First-principles data

Formula & Symmetry & System & Theory & Remark & Result \\
\hline
Be1 Te4 Zn3 & I-42m, No. 121 & interstitial H atom & r2SCAN+rVV10, against HSE06's band edges & - & defect's donor level, below the conduction-band bottom 1.90 eV; defect's acceptor level, above the valence-band top 0.89 eV; defect's deepest level, from the nearer band edge 0.89 eV; formation energy of interstitial H⁺ at the valence-band top 1.31 eV \\
Ag1 Li1 S3 Si1 & Cc, No. 9 & substitutional P impurity at the S site & r2SCAN, against HSE06's band edges & - & defect's donor level, below the conduction-band bottom 2.99 eV; dopant acceptor level above the valence-band top 1.21 eV; defect's deepest level, from the nearer band edge 1.21 eV \\
As1 O4 Ta1 & Pna21, No. 33 & substitutional Zn impurity at the As site & r2SCAN, against HSE06's band edges & - & defect's donor level, below the conduction-band bottom 3.63 eV; Zn's acceptor level above the valence-band top 0.83 eV; defect's deepest level, from the nearer band edge 0.83 eV \\
Be1 P2 Si1 & Pna21, No. 33 & interstitial H atom & r2SCAN, against HSE06's band edges & - & defect's donor level, below the conduction-band bottom 0.82 eV; defect's acceptor level, above the valence-band top 1.07 eV; defect's deepest level, from the nearer band edge 0.82 eV; formation energy of interstitial H⁺ at the valence-band top 1.07 eV \\
Hf3 O16 Si4 Ti1 & P-4m2, No. 115 & interstitial H atom & r2SCAN, against HSE06's band edges & - & defect's donor level, below the conduction-band bottom 1.01 eV; defect's deepest level, from the nearer band edge 1.01 eV; formation energy of interstitial H⁺ at the valence-band top, from H2 gas -2.01 eV \\
HfZrO4 & P21 & interstitial Ag & r2SCAN, against HSE06's band edges & - & defect's donor level, below the conduction-band bottom 1.45 eV; defect's acceptor level, above the valence-band top 4.26 eV; defect's deepest level, from the nearer band edge 1.45 eV \\
Be1 O4 Zn3 & I-42m, No. 121 & interstitial Na atom & a hydrogen-like model (on r2SCAN's band mass) & a hydrogen-like estimate & defect's donor level, below the conduction-band bottom 0.05 eV; defect's deepest level, from the nearer band edge 0.05 eV \\
Te3 Tm2 & Fddd, No. 70 & interstitial H atom & r2SCAN, against HSE06's band edges & 4f levels left out & defect's donor level, below the conduction-band bottom 0.59 eV; defect's acceptor level, above the valence-band top 0.62 eV; defect's deepest level, from the nearer band edge 0.59 eV \\
Ca2 Ge7 O16 & P-4b2, No. 117 & interstitial Ru atom & r2SCAN, against HSE06's band edges & - & defect's donor level, below the conduction-band bottom 1.24 eV; defect's deepest level, from the nearer band edge 1.95 eV \\
Ag1 Cd2 Ga1 Te4 & I-42m, No. 121 & interstitial H atom & r2SCAN+rVV10, against HSE06's band edges & - & defect's donor level, below the conduction-band bottom 0.58 eV; defect's acceptor level, above the valence-band top 0.83 eV; defect's deepest level, from the nearer band edge 0.58 eV; formation energy of interstitial H⁺ at the valence-band top 1.03 eV \\
Al2 S5 Sr2 & Cmcm, No. 63 & substitutional Fe impurity at the Al site & r2SCAN, against HSE06's band edges & - & defect's donor level, below the conduction-band bottom 3.10 eV; defect's deepest level, from the nearer band edge 1.72 eV; defect's acceptor level, above the valence-band top 1.88 eV \\
MgAl2O4 & R3m & N on O's site & r2SCAN, against HSE06's band edges & - & defect's donor level, below the conduction-band bottom 3.88 eV; defect's acceptor level, above the valence-band top 2.85 eV; depth of N's deepest level 2.42 eV \\
Mo3 S5 Te1 & Cmc21, No. 36 & interstitial H atom & r2SCAN+rVV10, against HSE06's band edges & - & defect's donor level, below the conduction-band bottom 0.23 eV; defect's acceptor level, above the valence-band top 1.05 eV; defect's deepest level, from the nearer band edge 0.23 eV; formation energy of interstitial H⁺ at the valence-band top 1.12 eV \\
K2 O4 Rb1 V1 & Pnma, No. 62 & interstitial H atom & r2SCAN, against HSE06's band edges & - & defect's donor level, below the conduction-band bottom 1.61 eV; defect's acceptor level, above the valence-band top 4.44 eV; defect's deepest level, from the nearer band edge 1.61 eV; formation energy of interstitial H⁺ at the valence-band top, from H2 gas -1.97 eV \\
Mo1 S6 Se2 W3 & P63/mmc, No. 194 & interstitial H atom & r2SCAN+rVV10, against HSE06's band edges & - & defect's donor level, below the conduction-band bottom 0.54 eV; defect's acceptor level, above the valence-band top 1.19 eV; defect's deepest level, from the nearer band edge 0.54 eV; formation energy of interstitial H⁺ at the valence-band top 1.26 eV \\
GaHf2TaO8 & Imm2 & interstitial H & r2SCAN, against HSE06's band edges & - & defect's donor level, below the conduction-band bottom 0.53 eV; defect's acceptor level, above the valence-band top 3.93 eV; defect's deepest level, from the nearer band edge 0.53 eV; formation energy of interstitial H⁺ at the valence-band top, from H2 gas -2.02 eV \\